the gas-phase dissociative ionization e⁻ + YPhCl2 → YPhCl⁺ + Cl + 2 e⁻; CCSD(T)//ωB97X-D3(BJ) (remark: not checked against measurements); thermochemical threshold energy at 0 K: 11.21 eV
gas-phase ion-pair formation e⁻ + Mn(EtCp)(OH) → Mn(OH)⁺ + EtCp⁻ + e⁻; r²SCAN-D4//ωB97X-D3(BJ) (remark: not checked against measurements); thermochemical threshold energy at 0 K: 8.99 eV
electron-impact dissociative ionization of gaseous Sb(tBu)Cl2 to SbCl2⁺ and neutral tBu, with 2 electrons leaving; PBE0-D3(BJ)//ωB97X-D3(BJ) (remark: not checked against measurements); thermochemical threshold energy at 0 K: 10.46 eV
gas-phase dissociative ionization e⁻ + MgCpCl → MgCp⁺ + Cl + 2 e⁻; r²SCAN-D4//ωB97X-D3(BJ) (remark: not checked against measurements); thermochemical threshold energy at 0 K: 11.46 eV
gas-phase dissociative electron attachment e⁻ + V(OH)(OEt)3 → V(OEt)3 + OH⁻; ωB97M-V//ωB97X-D3(BJ) (remark: not checked against measurements); thermochemical threshold energy at 0 K: 2.15 eV
hmds⁺ (rearranged) + SiCl3 + 2 e⁻ dissociative-ionization channel of e⁻ + SiCl3(hmds) in the gas phase, hmds: bis(trimethylsilyl)amido; ωB97M-V//ωB97X-D3(BJ) (remark: not checked against measurements); thermochemical threshold energy at 0 K: 10.48 eV
the gas-phase dissociative electron attachment e⁻ + MnCp(NH2) → MnCp⁻ + NH2; CCSD(T)//ωB97X-D3(BJ) (remark: not checked against measurements); thermochemical threshold energy at 0 K: 2.67 eV
the gas-phase dissociative electron attachment e⁻ + As(NH2)(OtBu)2 → As(OtBu)2⁻ + NH2; r²SCAN-D4//ωB97X-D3(BJ) (remark: not checked against measurements); thermochemical threshold energy at 0 K: 1.96 eV
the gas-phase dissociative ionization e⁻ + GeMe3(NMe2) → GeMe3⁺ + NMe2 + 2 e⁻; CCSD(T)//ωB97X-D3(BJ) (remark: not checked against measurements); thermochemical threshold energy at 0 K: 9.69 eV
gas-phase dissociative ionization e⁻ + NbCl5(OMe2) → NbCl4(OMe2) + Cl⁺ + 2 e⁻; ωB97M-V//ωB97X-D3(BJ) (remark: not checked against measurements); thermochemical threshold energy at 0 K: 15.68 eV
gas-phase dissociative ionization e⁻ + SbMe2(NiPr2) → SbMe2 + NiPr2⁺ (rearranged) + 2 e⁻; r²SCAN-D4//ωB97X-D3(BJ) (remark: not checked against measurements); thermochemical threshold energy at 0 K: 6.65 eV
gas-phase dissociative ionization e⁻ + CoH(cod) → CoH⁺ + cod + 2 e⁻, cod: 1,5-cyclooctadiene; PBE0-D3(BJ)//ωB97X-D3(BJ) (remark: not checked against measurements; a ground state's spin is unsure); thermochemical threshold energy at 0 K: 9.64 eV
the gas-phase dissociative ionization e⁻ + SnH3(NHtBu) → SnH3 + NHtBu⁺ (rearranged) + 2 e⁻; CCSD(T)//ωB97X-D3(BJ) (remark: not checked against measurements); thermochemical threshold energy at 0 K: 8.00 eV
polar dissociation of an isolated TiF4(CO) molecule to TiF4⁻ and CO⁺ by electron impact; CCSD(T)//ωB97X-D3(BJ) (remark: not checked against measurements); thermochemical threshold energy at 0 K: 12.49 eV
gas-phase dissociative electron attachment e⁻ + Hf(GeH3)(NMe2)3 → Hf(GeH3)(NMe2)2 + NMe2⁻; ωB97M-V//ωB97X-D3(BJ) (remark: not checked against measurements); thermochemical threshold energy at 0 K: 3.96 eV
the gas-phase dissociative electron attachment e⁻ + MnCp(CO)(PH3) → Mn(CO)(PH3) + Cp⁻; r²SCAN-D4//ωB97X-D3(BJ) (remark: not checked against measurements; a ground state's spin is unsure); thermochemical threshold energy at 0 K: 1.95 eV
gas-phase ion-pair formation e⁻ + CoCp(C2Me2)(CO) → CoCp(C2Me2)⁻ + CO⁺ + e⁻, C2Me2: 2-butyne; PBE0-D3(BJ)//ωB97X-D3(BJ) (remark: not checked against measurements; the double hybrid and the other functionals disagree); thermochemical threshold energy at 0 K: 14.18 eV
gas-phase ion-pair formation e⁻ + MgCp(SiH3) → MgCp⁺ + SiH3⁻ + e⁻; PBE0-D3(BJ)//ωB97X-D3(BJ) (remark: not checked against measurements); thermochemical threshold energy at 0 K: 7.85 eV
gas-phase dissociative ionization e⁻ + TeCl(OSiMe3) → Te(OSiMe3) + Cl⁺ + 2 e⁻; r²SCAN-D4//ωB97X-D3(BJ) (remark: not checked against measurements); thermochemical threshold energy at 0 K: 15.76 eV
gas-phase dipolar dissociation e⁻ + ScCl3(py) → ScCl3⁻ + py⁺ + e⁻, py: pyridine; PBE0-D3(BJ)//ωB97X-D3(BJ) (remark: not checked against measurements); thermochemical threshold energy at 0 K: 8.80 eV
the gas-phase ion-pair formation e⁻ + LaCl3(NCMe) → LaCl2(NCMe)⁺ + Cl⁻ + e⁻, NCMe: acetonitrile; CCSD(T)//ωB97X-D3(BJ) (remark: not checked against measurements); thermochemical threshold energy at 0 K: 6.91 eV
gas-phase dissociative electron attachment e⁻ + BMe3(OMe2) → BMe2(OMe2)⁻ (as loosely held pieces) + CH3; r²SCAN-D4//ωB97X-D3(BJ) (remark: not checked against measurements); thermochemical threshold energy at 0 K: 4.17 eV
gas-phase ion-pair formation e⁻ + SeMe(NiPr2) → SeMe⁻ + NiPr2⁺ (rearranged) + e⁻; B2GP-PLYP-D3(BJ)//ωB97X-D3(BJ) (remark: not checked against measurements); thermochemical threshold energy at 0 K: 4.90 eV
the gas-phase dissociative ionization e⁻ + Hf(OMe)4(thf) → Hf(OMe)4⁺ + THF + 2 e⁻, thf: tetrahydrofuran; ωB97M-V//ωB97X-D3(BJ) (remark: not checked against measurements); thermochemical threshold energy at 0 K: 9.72 eV
Sn(OH)(Me-amd) + e⁻ → Sn(OH)⁻ + Me-amd (gas-phase DEA), Me-amd: N,N'-dimethylacetamidinato; CCSD(T)//ωB97X-D3(BJ) (remark: not checked against measurements); thermochemical threshold energy at 0 K: 2.72 eV
gas-phase dissociative electron attachment e⁻ + InMe(OtBu) → InMe + OtBu⁻; CCSD(T)//ωB97X-D3(BJ) (remark: not checked against measurements); thermochemical threshold energy at 0 K: 0.12 eV
gas-phase dissociative ionization e⁻ + TaCl4(SMe) → TaCl4 + SMe⁺ (rearranged) + 2 e⁻; B2GP-PLYP-D3(BJ)//ωB97X-D3(BJ) (remark: not checked against measurements); thermochemical threshold energy at 0 K: 10.84 eV
gas-phase dissociative ionization e⁻ + Ta(CH2SiMe3)Cl4 → Ta(CH2SiMe3)Cl3 + Cl⁺ + 2 e⁻; r²SCAN-D4//ωB97X-D3(BJ) (remark: not checked against measurements); thermochemical threshold energy at 0 K: 17.07 eV
the gas-phase ion-pair formation e⁻ + VHEt3 → VEt3⁺ (rearranged) + H⁻ + e⁻; CCSD(T)//ωB97X-D3(BJ) (remark: not checked against measurements; some of this molecule's thresholds have a large triples correction); thermochemical threshold energy at 0 K: 7.68 eV
the gas-phase dissociative ionization e⁻ + Pt(OH)(hfac) → Pt(hfac) + OH⁺ + 2 e⁻, hfac: hexafluoroacetylacetonato; B2GP-PLYP-D3(BJ)//ωB97X-D3(BJ) (remark: not checked against measurements); thermochemical threshold energy at 0 K: 16.38 eV
isopropyl anion formation by dissociative electron capture on gas-phase Ge(iPr)Cl3, with neutral GeCl3; CCSD(T)//ωB97X-D3(BJ) (remark: not checked against measurements); thermochemical threshold energy at 0 K: 3.52 eV
gas-phase ion-pair formation e⁻ + W(CO)5(SMe2) → W(CO)5⁻ + Me2S⁺ + e⁻; r²SCAN-D4//ωB97X-D3(BJ) (remark: not checked against measurements); thermochemical threshold energy at 0 K: 7.62 eV